DFT results

We ran r2SCAN meta-GGA on orthorhombic InGaBiAs [Pmm2] (superlattice with 3/3 periodicity) and found that its mean interatomic distance between gallium and its 4 nearest neighbouring atoms is 2.637 Å.
We ran HSE06 hybrid DFT on monoclinic AgGa<sub>2</sub>S<sub>3</sub>Br [Cm] and found that its mean interatomic distance between gallium and its 4 nearest neighbouring atoms is 2.301 Å.